DFT results

crystal  symmetry  system  theory  remark  ΔE relative to the P3m1 configuration [meV/atom]
hexagonal WSSe  P-6m2, #187  P-6m2 order with 5% unlike pairs  LDA  doubtful: it includes the strain energy of another functional's geometry  1.060
Mo2SSe3  P-3m1  P-3m1 order with 20% unlike pairs  GFN1-xTB (tight binding)  doubtful: it relaxed to a cell whose proportions differ from the given one's by over 8%  1.737
trigonal Zr2SSe3  P-3m1, #164  P-3m1 order with 25% unlike pairs  MACE-MPA-0 (machine-learned potential)  doubtful: it includes the strain energy of another functional's geometry  -0.042
rhombohedral ZrNbN2  R-3m, #166  -  LDA (VWN)  doubtful: it includes the strain energy of another functional's geometry  -10.39
trigonal W2S3Se  P-3m1, #164  -  revPBE  doubtful: it includes the strain energy of another functional's geometry  0.591
trigonal AlSb2PTe5  P-3m1, #164  P-3m1 order with 33% unlike pairs  MACE-MPA-0 (machine-learned potential)  doubtful: it includes the strain energy of another functional's geometry  0.082
monoclinic InGaP2  Cm, #8  -  r²SCAN  doubtful: it includes the strain energy of another functional's geometry  -8.537
orthorhombic MgZnO2  Pmc21, #26  -  rigid-ion Morse (force field)  -  -1.282